First-principles data

Q: What does GGA-PBEsol give for the band of the bend of OH bonded to Mo and two Zr (the lower in wavenumber of 2 such; one mode per cell) at the reacting site after the step O-H* + MoO2Cl2 → O-MoO2Cl* + HCl on hydroxylated (001) surface of monoclinic ZrO2 with 7.5 bridging OH groups per nm² (1.1 nm² per periodic cell) (remark: such values missed their lab check in r2SCAN+rVV10; the product may have lower forms; less sure, as it couples to atoms that were held)?
A: The harmonic vibrational frequency is 563 cm⁻¹.

Task: estimate the r2SCAN-D4/SMD//B3LYP-D4 result for the aqueous SiF3-N(CH3)SiH3 + HF reaction (Si–N cleavage, SiCN cluster model) (associative pathway, 3 additional explicit waters, etchant concentration 1 mol/L) (remark: this method missed its lab check).
Answer: Gibbs free energy of the reactant complex relative to the separated reactants at 25 °C 29.0 kJ mol⁻¹, free energy of TS1 (Si–F formation with H transfer) relative to the isolated reactants at 25 °C 31.2 kJ mol⁻¹, ΔG for forming the first intermediate, an adduct, from the separate reactants at 25 °C 1.9 kJ mol⁻¹, free energy of intermediate 2 (an adduct) with respect to the isolated reactants at 25 °C -28.3 kJ mol⁻¹, free energy of the Si–O bond-forming transition state TS3 relative to the isolated reactants at 25 °C -16.0 kJ mol⁻¹ and ΔG(INT3, adduct) vs. separated reactants at 25 °C -56.2 kJ mol⁻¹

Q: What does ωB97M-V/C-PCM//B3LYP-D4 with no outer waters and a literature proton hydration energy give for the formation of neutral [Ru(C2H4NO2)2(OH)(H2O)] and H⁺ from the [Ru(C2H4NO2)2(H2O)2]⁺ cation in water (ligand, in any protonation state: glycinate) (remark: the same calculation in ωB97M-V/SMD missed its lab check)?
A: The acid ionization constant (pK_a) at 25 °C is 0.8.

Q: What does rev-vdW-DF2 give for the band of the torsion of OH bonded to Zr (one mode per cell) at the reacting site before the step Zr-O-H* + Hf(NMe2)4 → Zr-O-Hf(NMe2)3* + HNMe2 (earlier: ZrCl4 binds at O-H and loses Cl as HCl, then H2O replaces the grafted group's Cl with OH, releasing HCl (three times)) on α-cristobalite SiO2(101) surface with 4.9 single silanol groups per nm² (1.6 nm² per periodic cell) (remark: not checked against measurements; less sure, as it couples to atoms that were held)?
A: The IR band intensity per simulation cell (electric field along the surface normal) is 16 km/mol.

Q: What does r²SCAN give for a Zn atom (bonded to 5 O at 1.95 to 2.45 Å) in amorphous gallium-zinc oxide (2:1 Ga:Zn) (quenched sample no. 6, free of defects) (remark: such values missed their lab check; a learned potential made the glass)?
A: The zinc-67 quadrupolar coupling C_Q is 25.4 MHz and the asymmetry parameter of the nuclear quadrupole interaction is 0.72.

Task: estimate the PBEsol ΔSCF on r2SCAN+rVV10 geometries result for a C atom (bonded to 3 H and C; one of 4 alike) of intact adsorbed SiH2(NEt2)2 on adsorbate-free Mo(110) (coverage 0.65 × 10¹⁴ cm⁻²) (remark: not checked against measurements; at best metastable, as a reacted form is lower).
Answer: core-level C 1s binding-energy shift (relative to C bonded to 3 H and C in gaseous SiH2(NEt2)2, after adding the adsorbate-free surface's work function) -0.79 eV

Q: What does HSE06 ΔSCF on r2SCAN+rVV10 geometries give for a Si atom (in Cl2Si; bonded to 2 Cl, and to Cl and Si of the surface) of reacted SiCl2 (turned into Cl3Si (with Cl from the slab, on Si)) on dimerized Si(100) (2×1) with a monolayer of Cl, one on each dimer atom (coverage 0.85 × 10¹⁴ cm⁻²) (remark: its lab check passed, but had no case like this; other products may be lower)?
A: The Si 2p3/2 BE (vs. E_vac of the adsorbate-free surface, one-point calibration to experiment) is 107.82 eV and the Si 2p3/2 core-level shift with respect to the substrate line is 2.75 eV.

Task: estimate the GGA-PBEsol result for La/Sc co-doped BaTiO3 perovskite (1 La replacing Ba and 1 Sc replacing Ti per 8 f.u.) (single SQS cell, stress σ = 0, SG R3m, pseudocubic setting with a ≤ b ≤ c) (remark: not checked against measurements).
Answer: length of lattice vector a 3.994 Å, lattice parameter b 3.994 Å, unit cell parameter c 3.994 Å, cell volume per formula unit 63.71 Å3, average bond angle at the anions bridging octahedra 172.3 ° and maximum deviation of the cell angles from 90° 0.2 °